{"formula": "orthorhombic InGa3SbAs3", "sg": "Amm2, orthorhombic", "case": "at p = 1 GPa", "xc": "PBEsol", "remark": "without LO-TO splitting", "highest Γ-point phonon frequency [cm-1]": 254}
{"formula": "rhombohedral Cd3Zn2S4Se", "sg": "R3m, rhombohedral", "case": "uniaxially strained by -1% along [11-20]", "xc": "PBEsol", "remark": "without LO-TO splitting", "highest Γ-point phonon frequency [cm-1]": 331}
{"formula": "hexagonal Sc2SbTe", "sg": "P-6m2, hexagonal", "xc": "PET-MAD-S 1.6 (machine-learned potential)", "remark": "without LO-TO splitting", "highest Γ-point phonon frequency [cm-1]": 259}
{"formula": "rhombohedral Rh2Cu3", "sg": "R-3m, rhombohedral", "case": "+1.5% equibiaxial strain in (0001)", "xc": "PET-MAD-S 1.6 (machine-learned potential)", "remark": "without LO-TO splitting", "highest Γ-point phonon frequency [cm-1]": 245}
{"formula": "orthorhombic In4GaP4As", "sg": "Imm2, orthorhombic", "xc": "GFN1-xTB (tight binding)", "remark": "without LO-TO splitting", "highest Γ-point phonon frequency [cm-1]": 356}
{"formula": "Sr2HgO2Cl2", "sg": "C2/m", "case": "+0.5% biaxial strain in the (001) plane", "xc": "PBEsol", "remark": "without LO-TO splitting", "highest Γ-point phonon frequency [cm-1]": 600}
{"formula": "monoclinic HfNb2MoC4", "sg": "P2/m, monoclinic", "xc": "PET-OMat-S (machine-learned potential)", "remark": "without LO-TO splitting", "highest Γ-point phonon frequency [cm-1]": 690}
{"formula": "TaNbMo2P4", "sg": "Amm2", "xc": "PET-OMat-S (machine-learned potential)", "remark": "without LO-TO splitting", "highest Γ-point phonon frequency [cm-1]": 417}
{"formula": "tetragonal Fe2Co2PtNi", "sg": "P4/mmm, tetragonal", "xc": "HSE06", "remark": "without LO-TO splitting", "highest Γ-point phonon frequency [cm-1]": 285}
{"formula": "tetragonal CuCd2AlS4", "sg": "I-4, tetragonal", "xc": "PET-OMAD-S (machine-learned potential)", "remark": "without LO-TO splitting", "highest Γ-point phonon frequency [cm-1]": 427}
{"formula": "hexagonal BaCaOSe", "sg": "P63mc, hexagonal", "case": "in the BaCaOS lattice", "xc": "PBEsol", "remark": "without LO-TO splitting", "highest Γ-point phonon frequency [cm-1]": 563}
{"formula": "monoclinic SnHf2SiO8", "sg": "P2/m, monoclinic", "xc": "PBEsol", "remark": "without LO-TO splitting", "highest Γ-point phonon frequency [cm-1]": 860}